Computed values

r2SCAN run on AlB2-type BaGa2 in P6/mmm, hexagonal finished: Ba-projected ⟨ω_ph⟩ = 74 cm-1, Ga-projected ⟨ω_ph⟩ = 126 cm-1
r2SCAN run on tetragonal strontium magnesium molybdate finished: Sr-projected ⟨ω_ph⟩ = 124 cm-1, Mg-projected ⟨ω_ph⟩ = 347 cm-1, Mo-projected ⟨ω_ph⟩ = 274 cm-1, O-projected ⟨ω_ph⟩ = 411 cm-1